Computed values

r2SCAN+rVV10//rev-vdW-DF2 predicts that CCHC on C-precovered Rh(111) (4.0 C/nm²) (1.01 nm² cell) (remark: the same calculation in rev-vdW-DF2 missed its lab check on clean surfaces; the layer rearranges into a higher form than its reference, and a lower one may exist; the slab's lower magnetic state isn't used) has a formation energy (against CH4(g) and H2(g)) of 4.78 eV and a change in adsorption energy from the clean surface (positive if weaker) of 0.63 eV.
r2SCAN on r2SCAN+rVV10 geometries gives an isolated slab with 4 metal-atom layers built from bulk ferroelectric Pca21 ZrO2 in the (100) orientation (polar axis c, with 2 H2O taken up on each face per 26 Å² cell) (remark: not checked against measurements) an energy relative to the bulk monoclinic (P21/c) phase and free H2O at 0 K of -3.6 meV per cation and an energy of the crystal that it was cut from relative to the bulk monoclinic (P21/c) phase of 50.0 meV per cation.